First-principles data

Formula & Symmetry & Functional & Remark & Result \\
\hline
CaAs2O6 & C2/m & DFT-PBEsol & doubtful & calculated energy band gap 2.86 eV \\
V$_{2}$Fe & Fmmm, No. 69 & MS1 & - & magnetization M 0.22 μB/atom \\